Computed values

reaction MoCp(CO)2(NO)* → MoCp(CO)2* + NO* on Mo(110) | optB88-vdW//rev-vdW-DF2 (remark: this method puts whole depositions too far uphill) | ΔE of reaction with adsorbates at infinite separation -0.37 eV
[010]-tilt symmetric (1 0 11) grain boundary in WSi<sub>2</sub> (C11b structure) | PBEsol+SOC + Landauer transport (remark: the same calculation in r2SCAN missed its lab check on pure metals' clean boundaries; sensitive to the cell, as the crystal has few channels) | ASR (area-specific resistance) 8.85 fΩ m² | average probability of electron reflection 58.0 % | area-normalised Landauer conductance, G/A 0.06557 ×10¹⁵ S/m²
gas-phase dissociative ionization e⁻ + Rh(EtCp)(cod) → Rh(cod)⁺ + EtCp + 2 e⁻, cod: 1,5-cyclooctadiene | PBE0-D3(BJ)//ωB97X-D3(BJ) (remark: not checked against measurements) | thermochemical onset at 0 K 9.79 eV
gaseous Zr(NH2), name: amidozirconium | ωB97M-V//ωB97X-D3(BJ) (remark: not checked against measurements; a ground state's spin is unsure) | IE_v 6.08 eV | IE_ad 6.07 eV | adiabatic electron affinity E<sub>ea</sub> 0.43 eV
isolated slab with 6 metal-atom layers built from bulk P21/c ZrO<sub>2</sub> in the (010) orientation, at -1.5% biaxial strain, bare | HSE06 on r2SCAN+rVV10 geometries (remark: not checked against measurements; the k-mesh can miss a band edge) | ionisation potential averaged over the two faces 9.04 eV | electron affinity referenced to the mean vacuum level of the two surfaces 3.89 eV | calculated band-gap energy (counting any surface states) 5.14 eV
InGaZnO<sub>4</sub> (amorphous, quench rate = 3 K/ps), Zn atom (bonded to 5 O at 1.97 to 2.34 Å), defect-free, quenched sample 7 | DFT (r2SCAN) (remark: such values missed their lab check; a learned potential made the glass) | ⁶⁷Zn quadrupolar coupling constant C_Q 8.2 MHz | asymmetry parameter of the nuclear quadrupole interaction 0.65
Ruddlesden-Popper Sr4Ti3O10, (001) film clamped to the lattice of SrVO3, space group Cmce | DD-PBE0 on r2SCAN+rVV10 geometries (remark: not checked against measurements) | calculated band-gap energy 3.64 eV
amorphous SiO2 with 4.1 OH per nm², reaction O-H* + Mo(PhEt)2 → O-Mo(PhEt)(PhEt·H)* (Mo(PhEt)2 = bis(ethylbenzene)molybdenum) at a full inhibitor layer of (dimethylamino)trimethylsilane (bound by SiMe3(NMe2) + H* → SiC3H9* + C2H7N; 2.8 per nm²), 1.45 nm² cell, gas at 10 Pa | transition-state theory on rev-vdW-DF2//r2SCAN+rVV10 (remark: not checked against measurements; a spectator ligand has slipped on or left its metal; an unconfirmed saddle; one patch of a glass that a learned potential made; the slab has a lower form; with estimated vibrations) | Arrhenius E<sub>a</sub> of the reaction from the adsorbed state at 250 °C 3.64 eV | log10 of the first-order rate constant for reaction of the adsorbed species, in s⁻¹, at 250 °C -22.3 | log k<sub>b</sub> (base 10, backward reaction, s⁻¹) at 250 °C 10.7 | log10 of the forward rate per site in s⁻¹ at 250 °C, ignoring the reverse reaction -31.8
β-Si3N4(0001) with 6.0 NH2 and 6.0 NH per nm², band of the symmetric N-H stretch of NH2 bonded to Hf and Si (one mode per cell) at the reacting site after the step N-H* + Hf(NMe2)4 → N-Hf(NMe2)3* + HNMe2, 1.5 nm² cell | r2SCAN+rVV10 (remark: such values missed their lab check in r2SCAN+rVV10; the product may have lower forms) | harmonic frequency 3444 cm^-1 | ν<sub>anh</sub> (Morse estimate) 3286 cm^-1 | harmonic freq. (deuterated, H → D) 2492 cm^-1
the gas-phase reaction MgMe2 + NH3 → MgMe(NH2) + CH4 | PBE0-D3(BJ) (remark: not checked against measurements; the barrier from the reactants' complex may be much higher) | enthalpy of activation, ΔH‡, at T = 298 K for a single step, with separated reactants as the zero of enthalpy 1.9 kJ/mol | activation entropy at 298 K and 1 bar for a single step, relative to separated reactants -131 J/(mol K)
non-crystalline In–Ga–Zn oxide with [In]:[Ga]:[Zn] = 1:3:6, O atom (bonded to 1 Ga and 3 Zn; 2.58 Å from the defect) at an O vacancy holding two H (charge +2; as one H on metal and a hydroxyl; the missing O was bonded to 1 Ga and 3 Zn; nearest metals Ga at 1.8 Å, Zn at 2.1 Å, Zn at 2.3 Å, Zn at 2.8 Å and Zn at 3.3 Å) | HSE06 on r2SCAN geometries (remark: such values missed their lab check; a learned potential made the glass; the structure isn't a minimum in HSE06) | C_Q (e²qQ/h) of ¹⁷O 3.95 MHz
first transition state in the aqueous cleavage of the B-O bond of [B(OH)2F-OSiH3]⁻ (a cluster model of borosilicate glass) by water, 3 further explicit waters, in pure water, dissociative path; at this point: B-O breaks | ωB97M-V/SMD//B3LYP-D4 | Wiberg bond index (WBI) for the B-O bond to the departing group 0.16 | IAO atomic charge at the B centre 0.98 e | IAO partial charge of the leaving oxygen atom -1.01 e
adsorbed methanol (MeOH) on the bare (10-10) facet of GaN, coverage 1.01 per nm², intact | r2SCAN+rVV10 (remark: not checked against measurements; at best metastable, as a reacted form is lower in r2SCAN+rVV10) | adsorbate binding energy E<sub>b</sub> (more negative = stronger binding) -1.24 eV
AlH(CH<sub>3</sub>)I* ⟶ Al(CH<sub>3</sub>)I* + H* at the Al-terminated (110) facet of γ-phase TiAl | harmonic transition-state theory on optB88-vdW//rev-vdW-DF2 (remark: the same calculation in rev-vdW-DF2 missed its lab check on barriers; the saddle has no imaginary mode on a rigid slab; the saddle is mainly another motion than the bond's breaking) | decadic logarithm of the forward rate coefficient in s⁻¹ at 200 °C 12.0 | decadic logarithm of the forward rate coefficient in s⁻¹ at 300 °C 12.1 | decadic logarithm of the forward rate coefficient in s⁻¹ at 400 °C 12.2 | log10 of the backward rate constant in site⁻¹ s⁻¹ at 300 °C and unit coverages 8.0 | log10 of the reaction probability per gas-surface collision at 300 °C 0.0
third transition structure along the aqueous pathway for NH<sub>3</sub>-facilitated Si–N scission by water in silicon nitride modeled as a Si(NHSiH<sub>3</sub>)<sub>2</sub>F-NHSiH<sub>3</sub> cluster, 3 further explicit waters, etchant at 1 mol/L, associative path; at this point: Si-N breaks | B3LYP-D4/C-PCM | distance between the central Si and the leaving N 2.615 Å | imaginary frequency magnitude 86 cm^-1
non-crystalline In–Ga–Zn oxide with [In]:[Ga]:[Zn] = 3:2:1, Ga atom (bonded to 4 O; 2.91 Å from the defect) at an O vacancy holding one H (charge +1; as H on metal; the missing O was bonded to 2 In and 1 Zn; nearest metals In at 1.9 Å, Zn at 2.3 Å, In at 2.6 Å, Ga at 2.9 Å and Ga at 3.3 Å) | DFT (r2SCAN) (remark: not checked against measurements; a learned potential made the glass; includes a lasting rearrangement of the glass; without the cell's charged background, about 0.2 eV higher per unit of positive charge; with the core hole its sign may differ) | Ga 1s BE shift (initial state only) vs. mean Ga BE of the defect-free film 0.30 eV | initial-state Ga 1s core-level shift (CLS) from the same atom's binding energy in the pristine structure 0.14 eV
SiGe (F-43m) with Ga replacing 0.926% of the Si atoms (2.2×10²⁰ cm⁻³), ordered alloy, periodic array of neutral dopants, at the undoped r2SCAN lattice, no spin-orbit coupling | LAK on r2SCAN geometries (remark: not checked against measurements) | number of free holes per dopant atom 1
reaction 7 AlH3(N(CH3)3)(g) + TiI4(g) → Al3Ti(s) + 4 AlH2I(g) + 7 N(CH3)3(g) + 13/2 H2(g) | r2SCAN+rVV10//rev-vdW-DF2 (remark: this method missed its lab check, putting depositions too far uphill) | ΔE<sub>el</sub> for the reaction 3.28 eV | free energy of reaction, ΔG<sub>r</sub>, at 200 °C and a partial pressure of 1 bar for each gas -3.27 eV | free energy of reaction, ΔG<sub>r</sub>, at 300 °C and a partial pressure of 1 bar for each gas -4.50 eV | free energy of reaction, ΔG<sub>r</sub>, at 400 °C and a partial pressure of 1 bar for each gas -5.74 eV
SiO2 on Si(001) (model 3), Si atom (bonded to 3 O at 1.62 to 1.63 Å and 1 Si at 2.33 Å; 0.5 Å into the Si from the interface) in a stack | HSE06 ΔSCF (remark: atoms' shifts narrowly missed their lab check; one small model of the interface; the frozen core made Si's shifts 12% too large in test molecules) | E<sub>B</sub> − ⟨E<sub>B</sub>⟩ for Si 2p (average taken inside the Si layer) 2.18 eV
clean TiN(100), SiH2I2 adsorbed on a full inhibitor layer of aniline (bound by aniline → C6H6N* + ½ H2; 4.5 per nm²), 1.78 nm² cell | optB88-vdW//r2SCAN+rVV10 (remark: not checked against measurements) | molecular E<sub>ads</sub>, negative for exothermic adsorption -0.46 eV
reaction of the SiGe model cluster Ge(SiH<sub>3</sub>)(OH)<sub>2</sub>-SiH<sub>3</sub> with two molecules of HF in water that breaks the Ge–Si bond, 3 further explicit waters, etchant at 1 mol/L, its parts already together, direct path with no adduct | PBE0-D3(BJ)/SMD//B3LYP-D4 (remark: this method missed its lab check; in ωB97M-V/SMD it lies below a neighboring minimum, so is no barrier from that side) | relative Gibbs energy of TS2 (2 H transfers, 25 °C, separated reactants = 0) 136.5 kJ/mol
gas-phase dissociative ionization e⁻ + pyrrole → C4H4N (SMILES C1=C[N]C=C1) + H⁺ + 2 e⁻ | r2SCAN-D4//ωB97X-D3(BJ) | thermochemical onset at 0 K 17.52 eV
diamond cubic Si in Fd-3m, Ga on Si's site next to interstitial Fe, charge 0, spin 3/2, about C3v symmetry, nucleus: Si with 1 Ga at 2.33 Å and 3 Si at 2.34 Å, 4.82 Å from the atom with the most spin | r2SCAN on HSE06 geometries | Voronoi atomic spin population ρ 0.019 electrons
first-order saddle point on the gas-phase protolysis pathway from SiHCl<sub>3</sub> + N<sub>2</sub>H<sub>4</sub> to SiHCl<sub>2</sub>NHNH<sub>2</sub> + HCl, singlet path | ωB97X-D3(BJ) | forming H–Cl bond length 1.75 Å | Mayer bond order (MBO) of the H–Cl bond being formed 0.38
In adatom on Ru(0001) | DFT (PBEsol) (remark: the same calculation in r2SCAN+rVV10 missed its lab check on barriers) | ΔE<sub>hop</sub>, easy direction 0.078 eV
isolated system of one neutral hydrogen atom and one neutral nitrogen atom, lowest electronic state found, head-on collision, by centre-of-mass energy | scalar-relativistic CCSD(T) (remark: not checked against measurements) | minimum approach distance at an energy of 1000 eV 0.0700 Å
(-111)-oriented monoclinic HfO<sub>2</sub> after surface hydroxylation (2.3 × 10¹⁴ terminal and 2.3 × 10¹⁴ bridging OH groups/cm²), C atom (bonded to 3 H and C; one of 4 alike) of intact adsorbed SiH3(NiPr2), coverage 0.76 per nm² | r2SCAN on r2SCAN+rVV10 geometries | ground-state QTAIM charge of C 0.09 e | QTAIM charge of C in the presence of the core hole, including the hole's charge -1.10 e | gain in QTAIM electron population of the adsorbate due to the core hole (exaggerates the charge transfer) 0.13 | spread of the C 1s initial-state shifts across like atoms (highest minus lowest) 0.17 eV
tetragonal (P42/nmc) ZrO2 with Ba on 6.25% of the cation sites and W on 6.25% of the cation sites, stress-free, one quasi-random Zr28Ba2W2O64 cell | r2SCAN+rVV10 (remark: the tetragonal cell is distorted, and is tetragonal only on average) | average effective coordination number of O 3.0 | average first-shell bond length of O 2.120 Å
gas-phase dissociation GeMeI3 → GeMeI2 + I | r2SCAN-D4//ωB97X-D3(BJ) (remark: not checked against measurements) | bond dissociation energy (BDE) at 0 K 2.51 eV
In-Zn-O in the amorphous phase (In:Zn at. ratio 5:1), H atom (of a hydroxyl; nearest O at 1.014 and 1.53 Å; its O has In at 2.13 Å (which has 6 O), In at 2.42 Å (5 O), In at 2.50 Å (6 O), In at 2.62 Å (5 O)) at interstitial H (charge -1; as a hydroxyl; nearest metals In at 2.5 Å, In at 2.6 Å, In at 2.6 Å, In at 2.7 Å and In at 3.0 Å) | DFT (r2SCAN) (remark: such values missed their lab check, which had only other elements; a learned potential made the glass; it may ionize in a larger cell; metals trap two of the electrons, and in HSE06 such forms are almost never as stable as charge +1; includes a lasting rearrangement of the glass) | C_Q(²H) 0.157 MHz | asymmetry parameter of the nuclear quadrupole interaction 0.03
the gas-phase dissociative electron attachment e⁻ + Sn(OH)4 → Sn(OH)3⁻ + OH | B2GP-PLYP-D3(BJ)//ωB97X-D3(BJ) (remark: not checked against measurements) | thermochemical onset at 0 K 0.72 eV
F interstitial at the asymmetric Σ75 (3 -4 0)/(2 -11 10) grain boundary in fcc Cu (misorientation 52.2°), site ranked 1 of 62 from the most stable by a learned potential, 1.04 solute atoms per nm² | PBEsol + Landauer transport (remark: the same calculation in r2SCAN missed its lab check on pure metals' clean boundaries) | excess specific resistance relative to the clean boundary 0.066 fΩ m² | ASR (area-specific resistance) 0.261 fΩ m² | average probability of electron reflection 23.4 % | area-normalised Landauer conductance, G/A 0.8957 ×10¹⁵ S/m²